| Crystal | System | Functional | Net spin on all the Cr atoms [electrons] | Net spin on all the N atoms [electrons] | Net spin on all the O atoms [electrons] | Net spin on all the Si atoms [electrons] |
|---|---|---|---|---|---|---|
| sinoite (Si$_2$N$_2$O) | Cr substituting for Si, q = -1, S = 3/2, approximately C1 symmetry | PBEsol on HSE06 geometries | 2.65 | 0.17 | 0.09 | 0.10 |